Simulation summary

Pm-3m ScPt(110) on P213 RuGe(110) by r2SCAN+rVV10 (remark: this method failed a lab check: work of separation) → work of interfacial separation 3.39 J/m²
Os(0001) on V-ended SrVO3(001) (cubic perovskite structure) by r2SCAN+rVV10 → work of separation (WoS) 1.85 J/m², work of adhesion (lesser of the work of separation and twice the metal surface energy) 1.85 J/m², contact angle 119 degrees, metal–substrate distance 2.08 Å
Pm-3m HfRu (110) covered by Pm-3m Pd3Sn (110) by r2SCAN+rVV10 → work of interfacial separation 3.78 J/m², shortest interatomic distance across the interface 2.58 Å, contact potential difference -0.16 eV
Cmce Bi2TeO6 (110) covered by C2/c strontium dialuminate (100) by r2SCAN+rVV10 → work of interfacial separation 2.45 J/m², shortest interatomic distance across the interface 1.83 Å, interface dipole potential step ΔV -0.63 eV
R-3c praseodymium aluminate (10-11) covered by P312 SrGeTeO6 (11-20) by r2SCAN+rVV10 → work of interfacial separation 1.89 J/m², shortest interatomic distance across the interface 1.83 Å, interface dipole potential step ΔV -0.63 eV
RuAl(110) on BaO(110) (rock salt structure) by r2SCAN+rVV10 (remark: this method failed a lab check: a work of adhesion's change between two substrates) → work of separation (WoS) 1.39 J/m², work of adhesion (lesser of the work of separation and twice the metal surface energy) 1.39 J/m², contact angle 119 degrees
R3c lithium niobate (11-20) covered by R-3m KLaTe2 (10-11) by r2SCAN+rVV10 → work of interfacial separation 0.86 J/m², shortest interatomic distance across the interface 2.29 Å, interface dipole potential step ΔV -0.63 eV
I-43d Sc4C3 (100) covered by R-3m KPrO2 (10-14) by r2SCAN+rVV10 → work of interfacial separation 1.06 J/m², shortest interatomic distance across the interface 2.10 Å, interface dipole potential step ΔV -2.61 eV
Cmcm Y3Ge4 (001) covered by P4/mmm TiAlN2 (110) [rock salt (100)] by r2SCAN+rVV10 → work of interfacial separation 1.07 J/m², shortest interatomic distance across the interface 2.51 Å, contact potential difference -2.01 eV
F-43m gallium arsenide (110) covered by P4/mcc tantalum tetratelluride (100) by r2SCAN+rVV10 (remark: this method failed a lab check: work of separation) → work of interfacial separation 0.40 J/m²
P43212 zinc diphosphide (001) covered by Fm-3m titanium carbide (100) by r2SCAN+rVV10 (remark: this method failed a lab check: work of separation) → work of interfacial separation 1.29 J/m²
rock salt-type titanium nitride (001)/Cu3Au (111) interface by r2SCAN+rVV10 → work of separation (WoS) 1.74 J/m², work of adhesion (lesser of the work of separation and twice the metal surface energy) 1.74 J/m², contact angle 86 degrees, metal–substrate distance 2.57 Å
Pm-3m Cu3Au (100) covered by Pm-3m LaPd3 (100) by r2SCAN+rVV10 → work of interfacial separation 3.67 J/m², shortest interatomic distance across the interface 2.53 Å, contact potential difference 0.14 eV
Pnma germanium selenide (001) covered by Pnma yttrium fluoride (010) by r2SCAN+rVV10 → work of interfacial separation 0.24 J/m², shortest interatomic distance across the interface 2.79 Å, interface dipole potential step ΔV 0.36 eV
fluorite-type calcium fluoride (111)/copper (111) interface by r2SCAN+rVV10 (remark: this method failed a lab check: a work of adhesion's change between two substrates) → work of separation (WoS) 0.43 J/m², work of adhesion (lesser of the work of separation and twice the metal surface energy) 0.43 J/m², contact angle 140 degrees; vs experiment: Cu on CaF2: work of adhesion = 0.3 J/m² (1593 K, liquid metal, in helium, contact angle)
P-4m2 AlInAs2 (100) [zincblende (110)] covered by F-43m niobium iron antimonide (110) by r2SCAN+rVV10 → work of interfacial separation 2.45 J/m², shortest interatomic distance across the interface 2.37 Å, interface dipole potential step ΔV -0.09 eV
P-6m2 MoP(10-11) on Pnma NiGe(001) by r2SCAN+rVV10 → work of interfacial separation 2.84 J/m², shortest interatomic distance across the interface 2.35 Å, contact potential difference 0.04 eV
I41/amd gadolinium vanadate (110) covered by P21/c tricalcium tungstate (001) by r2SCAN+rVV10 → work of interfacial separation 1.12 J/m², shortest interatomic distance across the interface 2.12 Å, interface dipole potential step ΔV -1.57 eV
Fm-3m calcium fluoride (110) covered by Pm-3m TmTl (110) by r2SCAN+rVV10 (remark: this method failed a lab check: work of separation) → work of interfacial separation 1.20 J/m²
P63/mcm Hf5Si3 (10-10) covered by P63mc molybdenum mononitride (10-11) by r2SCAN+rVV10 → work of interfacial separation 4.95 J/m², shortest interatomic distance across the interface 2.24 Å, contact potential difference 0.20 eV
P-4m2 AlInAs2 (100) [zincblende (110)] covered by R3m indium monoselenide (0001) by r2SCAN+rVV10 → work of interfacial separation 0.20 J/m², shortest interatomic distance across the interface 3.43 Å, interface dipole potential step ΔV -0.02 eV
Fm-3m thallium hexachloroplatinate (111) covered by Fm-3m copper (111) by r2SCAN+rVV10 (remark: this method failed a lab check: work of separation) → work of interfacial separation 1.11 J/m²
I-42m copper zinc germanium selenide (101) covered by P63mc cadmium selenide (11-20) by r2SCAN+rVV10 → work of interfacial separation 0.52 J/m², shortest interatomic distance across the interface 2.39 Å, interface dipole potential step ΔV -0.52 eV
P213 iron monosilicide (110) covered by Pnnm tetraindium tritelluride (010) by r2SCAN+rVV10 → work of interfacial separation 1.14 J/m², shortest interatomic distance across the interface 2.54 Å, interface dipole potential step ΔV -0.89 eV
antifluorite-type sodium oxide (111)/nickel monoaluminide (110) interface by r2SCAN+rVV10 (remark: this method failed its lab check) → work of separation (WoS) 0.49 J/m², work of adhesion (lesser of the work of separation and twice the metal surface energy) 0.49 J/m², contact angle 139 degrees
Pnma dinickel silicide (100) covered by Fm-3m aluminum (111) by r2SCAN+rVV10 → work of interfacial separation 3.56 J/m², shortest interatomic distance across the interface 2.30 Å, contact potential difference -0.43 eV
sinoite-type disilicon dinitride oxide (010)/nickel (001) interface by r2SCAN+rVV10 (remark: this method failed its lab check) → work of separation (WoS) 2.62 J/m², work of adhesion (lesser of the work of separation and twice the metal surface energy) 2.62 J/m², contact angle 96 degrees
P63/mmc Ti2AlC (0001) covered by I4/mmm zirconium trialuminide (101) by r2SCAN+rVV10 → work of interfacial separation 3.63 J/m², shortest interatomic distance across the interface 2.54 Å, contact potential difference -0.45 eV
P-3m1 GST (0001) covered by F-43m zinc sulfide (110) by r2SCAN+rVV10 → work of interfacial separation 0.27 J/m², shortest interatomic distance across the interface 3.43 Å, interface dipole potential step ΔV 0.27 eV
Fm-3m erbium arsenide (100) covered by C2/m CuAl (001) by r2SCAN+rVV10 → work of interfacial separation 1.70 J/m², shortest interatomic distance across the interface 2.51 Å, contact potential difference 0.41 eV
Pbcn V2C(111) on P4/ncc Sr3SiO5(101) by r2SCAN+rVV10 (remark: this method failed a lab check: work of separation) → work of interfacial separation 2.24 J/m²
P-3m1 CaMg2N2(0001) on I4/mmm Ca4As2O(001) by r2SCAN+rVV10 → work of interfacial separation 0.85 J/m², shortest interatomic distance across the interface 2.42 Å, interface dipole potential step ΔV -0.50 eV